Calculated properties

Task: estimate the HSE06 result for trigonal Cd2MgSe2Te(11-20) [No. 156] (8.7-Å-thick slab).
Answer: ionisation energy 6.15 eV

Task: estimate the PBEsol+DMFT result for Cr substituting for Mn in Zr2VMnGe2 [P-4m2] (1 in 4).
Answer: max. long-lived d moment (PM state) 2.384 μB and largest instantaneous d-shell magnetic moment 2.930 μB